Calculated properties

| Compound | Symmetry | System | Method | Remark | Result |
|---|---|---|---|---|---|
| α-cristobalite SiO2(101) with 4.9 single silanols per nm² | - | Si atom (in C2H6NSi; bonded to H, N and C, and to O of the surface) of the adsorbed product of the step O-SiH(NMe2)2* → O-SiH(NMeCH2)* + HNMe2 (earlier: SiH(NMe2)3 binds at O-H and loses NMe2 as HNMe2), coverage 0.61 per nm² | r2SCAN on r2SCAN+rVV10 geometries | the product may have lower forms | Bader charge of Si (ground state) 2.86 e; Bader charge of Si (with the core hole, counting its charge) 2.47 e; adsorbate's gain of Bader electrons with the core hole (which overstates the charge transfer) 0.25 |
| Ti2CN | I4_1/amd, #141 | diffusion of Ti-site Si via Ti vacancies, an ordered alloy | DFT-r2SCAN | - | Bader charge of Si (at the transition state) 2.68 e; magnetic moment of Si (at the transition state) 0.0 μB; relaxation volume (at the transition state) 3.6 Å³; shortest Si-C distance (at the transition state) 1.84 Å; shortest Si-N distance (at the transition state) 1.91 Å |
| adsorbate-free W(110) | - | Si atom (in SiH; bonded to H, and to 3 W of the surface; one of 2 alike) of reacted Si2H6 (split into 2 × SiH3 (on W)), coverage 0.88 per nm² | r2SCAN on r2SCAN+rVV10 geometries | other products may be lower | Bader charge of Si (ground state) 1.13 e; Bader charge of Si (with the core hole, counting its charge) 0.15 e; adsorbate's gain of Bader electrons with the core hole (which overstates the charge transfer) 1.64 |
| TiB2 | P6/mmm, #191 | Si_{i} diffusion | DFT-r2SCAN | - | Bader charge of Si (in the lowest state) 1.53 e; magnetic moment of Si (in the lowest state) 0.0 μB; relaxation volume (in the lowest state) 18.2 Å³; shortest Si-B distance (in the lowest state) 1.90 Å; shortest Si-Ti distance (in the lowest state) 2.42 Å |
| clean Si-Co-Si trilayer-terminated CoSi2(111) | - | surface Si atom (bonded to 3 Co and 3 Si, and to F of the adsorbate; level with the adsorbate-free surface's top heavy atom) beside reacted SiF4 (split into F3Si (on Co) and F (on Si)), coverage 0.91 per nm² | r2SCAN on r2SCAN+rVV10 geometries | other products may be lower | Bader charge of Si (ground state) 1.22 e; Bader charge of Si (with the core hole, counting its charge) 0.43 e |
| uncovered (100) face of Si0.5Ge0.5, reconstructed into asymmetric dimers with primitive (2×2) periodicity | - | surface Si atom (bonded to 3 Ge, and to Cl of the adsorbate; 0.5 Å below the adsorbate-free surface's top heavy atom) beside reacted HCl (split into Cl (on Si) and H (on Ge)), coverage 0.82 per nm² | r2SCAN on r2SCAN+rVV10 geometries | one random arrangement of the alloy; other products may be lower | Bader charge of Si (ground state) 0.93 e; Bader charge of Si (with the core hole, counting its charge) 0.12 e |
| sinoite (Si2N2O) | - | Va_{O}-F_{O} associate, charge +1, atom: Si with 3 N at 1.68 Å and 1 F at 1.79 Å, 1.8 Å from the defect | DFT-r2SCAN | - | Bader charge of Si (ground state) 3.10 e; change in the Bader charge of Si (from the perfect crystal) -0.03 e |
| Si3N4 | P6_3/m, #176 | β-Si3N4-type structure | DFT-r2SCAN | - | Bader charge of Si (on the site beside 4 N) 3.11 e; Bader charge of N (on the site beside 3 Si) -2.33 e |
| Ir | Fm-3m | Si migration by the vacancy mechanism, on Ir's site, paired with a vacancy of Ir | DFT-r2SCAN | - | Bader charge of Si (at the transition state) 1.57 e; magnetic moment of Si (at the transition state) 0.0 μB; relaxation volume (at the transition state) -3.8 Å³; shortest Si-Ir distance (at the transition state) 2.28 Å |
| amorphous SiO2 between TaN(001) electrodes with 4.0 more O per nm² | - | Si atom (bonded to 4 O at 1.60 to 1.63 Å; 5.4 Å into the amorphous SiO2 from the electrode's outer plane) in a stack | DFT-r2SCAN | one small model of the interface | Bader charge of Si (ground state) 3.35 e; gain of electrons on the atom with a core hole (in the bands within about 1 eV of the Fermi level) 0.00 |
| Ru(0001), with a full layer of H in fcc hollows | - | Si atom (in C7H20NSi, which has no bond to the surface; bonded to 3 C and N) of reacted SiMe3(NEt2) (turned into C7H20NSi (with H from the slab, with no bond to the surface)), coverage 0.99 per nm² | r2SCAN on r2SCAN+rVV10 geometries | other products may be lower | Bader charge of Si (ground state) 2.82 e |
| pristine monoclinic HfO2(-111) | - | Si atom (bonded to N and 3 C; one of 2 alike) of intact adsorbed SiMe3(NHSiMe3), coverage 0.76 per nm² | r2SCAN on r2SCAN+rVV10 geometries | at best metastable, as a reacted form is lower | Bader charge of Si (ground state) 2.85 e; Bader charge of Si (with the core hole, counting its charge) 2.02 e; adsorbate's gain of Bader electrons with the core hole (which overstates the charge transfer) 0.12 |
| adsorbate-free Al(111) | - | Si atom (bonded to N and 3 C) of intact adsorbed SiMe3(NMe2), coverage 0.91 per nm² | r2SCAN on r2SCAN+rVV10 geometries | - | Bader charge of Si (ground state) 2.84 e |
| (110) surface of molybdenum with a 2×1 superstructure of oxygen in threefold hollows at half-monolayer coverage | - | Si atom (in H6NSi3; bonded to 2 H and N, and to O of the surface; one of 2 alike) of reacted trisilylamine (split into H6NSi3 (on Mo and O) and 3 × H (on Mo)), coverage 0.89 per nm² | r2SCAN on r2SCAN+rVV10 geometries | other products may be lower | Bader charge of Si (ground state) 2.87 e; Bader charge of Si (with the core hole, counting its charge) 2.41 e; adsorbate's gain of Bader electrons with the core hole (which overstates the charge transfer) 0.61 |
| TiSi2(001) (Strukturbericht C54, clean surface) | - | Si atom (in SiH2; bonded to 2 H, and to 2 Si and Ti of the surface) of reacted SiH2Cl2 (split into SiH2 (on Si and Ti) and 2 × Cl (on Ti)), coverage 0.64 per nm² | r2SCAN on r2SCAN+rVV10 geometries | the thin slab distorts; the surface is metastable, as it has a lower form; other products may be lower | Bader charge of Si (ground state) 0.90 e; Bader charge of Si (with the core hole, counting its charge) -0.29 e; adsorbate's gain of Bader electrons with the core hole (which overstates the charge transfer) 1.57 |
| rutile GeO2 | P4_2/mnm, #136 | Va_{O}-Si_{Ge} associate, charge +2, atom: Si with 5 O at 1.65 to 1.76 Å, part of the defect | DFT-r2SCAN | - | Bader charge of Si (ground state) 3.22 e |
| TiN | Fm-3m | Si on Ti's site | DFT-r2SCAN | - | Bader charge of Si 3.06 e; magnetic moment of Si 0.0 μB; relaxation volume -2.8 Å³; shortest Si-N distance 1.95 Å |
| AlSb | F-43m | Si on Al's site at the intrinsic stacking fault on (111), charge +1 | r2SCAN (VASP) | - | Bader charge of Si (on the site nearest the fault plane) 0.2 e; shortest Si-Sb distance (on the site nearest the fault plane) 2.629 Å; displacement of Si off its site (on the site nearest the fault plane) 0.00 Å; Bader charge of Si (far from the fault) 0.2 e; shortest Si-Sb distance (far from the fault) 2.630 Å; displacement of Si off its site (far from the fault) 0.00 Å |
| 4H-SiC | P6_3mc, #186 | Va_{C}-N_{C} associate, 4H polytype, charge +1, on the C site with 4 Si at 1.89 Å and the C site with 4 Si at 1.88 to 1.90 Å, atom: Si with 2 C at 1.86 to 1.97 Å and 1 N at 1.90 Å, 1.8 Å from the defect | DFT-r2SCAN | - | Bader charge of Si (ground state) 1.86 e; change in the Bader charge of Si (from the perfect crystal) -0.88 e |
| fully H-covered Si(110) (one terminal H per top Si) | - | surface Si atom (bonded to H and 3 Si; level with the surface's top heavy atom; one of 12 alike) | r2SCAN on r2SCAN+rVV10 geometries | - | Bader charge of Si (ground state) 0.68 e; Bader charge of Si (with the core hole, counting its charge) -0.77 e |
| bare NiSi(010), in the setting Pnma, whose b is the shortest axis | - | surface Si atom (bonded to 4 Ni, and to In of the adsorbate; level with the adsorbate-free surface's top heavy atom; one of 2 alike) beside reacted InMe3 (split into CH3In (on Ni and Si) and 2 × CH3 (on Si)), coverage 0.89 per nm² | r2SCAN on r2SCAN+rVV10 geometries | the thin slab distorts; the surface is metastable, as it has a lower form; other products may be lower | Bader charge of Si (ground state) 0.29 e; Bader charge of Si (with the core hole, counting its charge) -0.43 e; range of the initial-state Si 2p3/2 shifts over the like atoms (highest less lowest) 0.16 eV |
| amorphous SiO2 between Ru(0001) electrodes with 1.1 more O per nm² | - | Si atom (bonded to 3 O at 1.65 to 1.73 Å and 1 Ru at 2.34 Å; 2.1 Å into the amorphous SiO2 from the electrode's outer plane) in a stack | DFT-r2SCAN | one small model of the interface | Bader charge of Si (ground state) 2.45 e; gain of electrons on the atom with a core hole (in the bands within about 1 eV of the Fermi level) 0.02 |
| pristine monoclinic ZrO2(-111) | - | Si atom (in C3H9Si; bonded to 3 C, and to O of the surface) of reacted SiMe3Cl (split into C3H9Si (on O) and Cl (on Zr)), coverage 0.75 per nm² | r2SCAN on r2SCAN+rVV10 geometries | other products may be lower | Bader charge of Si (ground state) 2.90 e; Bader charge of Si (with the core hole, counting its charge) 2.24 e; adsorbate's gain of Bader electrons with the core hole (which overstates the charge transfer) 0.24 |
| hydroxylated alpha-phase Al2O3 (0001) with 15.3 × 10¹⁴ bridging OH groups per cm² | - | Si atom (in Cl2HSi; bonded to H and 2 Cl, and to O of the surface) of the adsorbed product of the step O-H* + SiHCl3 → O-SiHCl2* + HCl, coverage 0.73 per nm² | r2SCAN on r2SCAN+rVV10 geometries | the product may have lower forms | Bader charge of Si (ground state) 2.92 e; Bader charge of Si (with the core hole, counting its charge) 2.48 e; adsorbate's gain of Bader electrons with the core hole (which overstates the charge transfer) 0.31 |
| clean amorphous InGaZnO4 | - | Si atom (bonded to 2 H and 2 I, and to O of the surface) of intact adsorbed SiH2I2, coverage 0.86 per nm² | r2SCAN on r2SCAN+rVV10 geometries | one small patch, and a learned potential made the glass; at best metastable, as a reacted form is lower | Bader charge of Si (ground state) 2.49 e; Bader charge of Si (with the core hole, counting its charge) 1.57 e; adsorbate's gain of Bader electrons with the core hole (which overstates the charge transfer) 0.41 |
| GaAs | F-43m | Si on As's site at the coherent twin boundary on (111), a rotation twin, charge -1 | r2SCAN (VASP) | - | Bader charge of Si (on the site nearest the fault plane) -0.1 e; shortest Si-Ga distance (on the site nearest the fault plane) 2.376 Å; displacement of Si off its site (on the site nearest the fault plane) 0.00 Å; Bader charge of Si (far from the fault) -0.1 e; shortest Si-Ga distance (far from the fault) 2.375 Å; displacement of Si off its site (far from the fault) 0.00 Å |
| bare Co(0001) | - | Si atom (in ClSi; bonded to Cl, and to 3 Co of the surface) of reacted Si2Cl6 (split into Cl3Si2 (on Co) and 3 × Cl (on Co)), coverage 1.19 per nm² | r2SCAN on r2SCAN+rVV10 geometries | other products may be lower | Bader charge of Si (ground state) 1.06 e; Bader charge of Si (with the core hole, counting its charge) 0.19 e; adsorbate's gain of Bader electrons with the core hole (which overstates the charge transfer) 1.51 |
| bare Rh(111) | - | Si atom (in Cl3Si; bonded to 3 Cl, and to Rh of the surface) of reacted SiCl4 (split into Cl3Si (on Rh) and Cl (on Rh)), coverage 1.01 per nm² | r2SCAN on r2SCAN+rVV10 geometries | other products may be lower | Bader charge of Si (ground state) 2.27 e; Bader charge of Si (with the core hole, counting its charge) 1.36 e; adsorbate's gain of Bader electrons with the core hole (which overstates the charge transfer) 1.25 |
| TiAl3 | I4/mmm, #139 | Si diffusing by the vacancy mechanism, on Al's site, paired with a vacancy of Al | DFT-r2SCAN | - | Bader charge of Si (in the lowest state) -1.87 e; magnetic moment of Si (in the lowest state) 0.0 μB; relaxation volume (in the lowest state) -6.5 Å³; shortest Si-Al distance (in the lowest state) 2.66 Å; shortest Si-Ti distance (in the lowest state) 2.80 Å |
| bare RuAl(110) | - | Si atom (in C2H6FSi; bonded to F and 2 C, and to Ru of the surface) of reacted SiMe3F (split into C2H6FSi (on Ru) and CH3 (on Ru)), coverage 1.00 per nm² | r2SCAN on r2SCAN+rVV10 geometries | other products may be lower | Bader charge of Si (ground state) 2.23 e; Bader charge of Si (with the core hole, counting its charge) 1.49 e; adsorbate's gain of Bader electrons with the core hole (which overstates the charge transfer) 0.97 |
| hydroxylated anatase TiO2 (001) facet with 4.7 singly coordinated OH groups per nm² | - | Si atom (in C5H16NSi, which has no bond to the surface; bonded to 3 C and N) of reacted SiMe3(NMe2) (turned into C5H16NSi (with H from the slab, with no bond to the surface)), coverage 0.78 per nm² | r2SCAN on r2SCAN+rVV10 geometries | the real surface's full reconstruction is left out; other products may be lower | Bader charge of Si (ground state) 2.83 e; Bader charge of Si (with the core hole, counting its charge) 2.01 e; adsorbate's gain of Bader electrons with the core hole (which overstates the charge transfer) 0.07 |
| hafnon (HfSiO4) | - | Si_{Hf} defect, charge 0 | DFT-r2SCAN | - | Bader charge of Si (mean over 2 atoms 3.2 Å from the defect's centre) 3.18 e; Bader charge of Hf (one atom 3.3 Å from the defect's centre) 2.72 e; Bader charge of Si (one atom 3.5 Å from the defect's centre) 3.18 e; Bader charge of Si (one atom 3.6 Å from the defect's centre) 3.19 e; Bader charge of Hf (one atom 3.6 Å from the defect's centre) 2.73 e |